Calculated properties

Crystal  System  Method  Remark  Result
bare Mo(110)  reaction Mo(NMe2)4 → Mo(NMe2)3* + NMe2* (Mo(NMe2)4 = tetrakis(dimethylamido)molybdenum) at a full inhibitor layer of acetylacetone (enol) (bound by Hacac → C5H7O2* + ½ H2; 3.3 per nm²), less one molecule per cell,, 1.54 nm² cell  r2SCAN+rVV10  not checked against measurements; a product has no bond to the surface, and might desorb  E(adsorbed products) − E(separated reactants) -0.12 eV
the reaction Zn(C2H5)* + H* → Zn* + C2H6* on Ru(0001)  -  optB88-vdW//rev-vdW-DF2  this method puts whole depositions too far uphill  reaction energy relative to isolated adsorbed species, without coadsorbate interactions -0.17 eV
the reaction SiHCl* → SiH* + Cl* on Rh(211)  -  optB88-vdW//rev-vdW-DF2  not checked against measurements  reaction energy relative to isolated adsorbed species, without coadsorbate interactions -1.31 eV
dried amorphous SiO2, with strained, exposed Si and 1.4 free OH per nm²  reaction BCl3 → BCl2* + Cl* (opening one of the surface's Si-O bonds), 1.45 nm² cell  rev-vdW-DF2//r2SCAN+rVV10  not checked against measurements; one patch of a glass that a learned potential made; the slab has a lower form  E(adsorbed products) − E(separated reactants) -1.66 eV
the reaction Al(iPr-amd)(C2H5)2* → Al(iPr-amd)(C2H5)* + C2H5* on Al/Ni-terminated NiAl(110)  iPr-amd: N,N'-diisopropylacetamidinate  r2SCAN+rVV10//rev-vdW-DF2  this method puts whole depositions too far uphill  reaction energy relative to isolated adsorbed species, without coadsorbate interactions -0.46 eV